First-principles data

We ran RPBE//rev-vdW-DF2 on RuO(OH)(a) → RuO(a) + OH(a) on the ruthenium (10-11) surface (remark: this method puts whole depositions too far uphill) and found that its reaction energy (each species adsorbed separately) is 0.21 eV.